Q: What does DFT (r2SCAN) give for In3NAsSb (space group P3m1) (-0.5% uniaxial strain along [1-100]) (remark: doubtful)?
A: The intrinsic resistivity at 300 K is 102.6 μΩ-cm.

Q: What does DFT (r2SCAN) give for RhRuBaP2 (space group I-4m2)?
A: The intrinsic resistivity at 300 K is 26.6 μΩ-cm.